Calculated properties

LaSi2NbO8 in I-4m2 / SevenNet-l3i5 (machine-learned potential) / incompressibility: 165 GPa
InBi in P4/nmm, (001) surface, 20.1 Å film / LDA (remark: doubtful: it includes the strain energy of another functional's geometry) / γ<sub>surf</sub>: 0.32 J/m²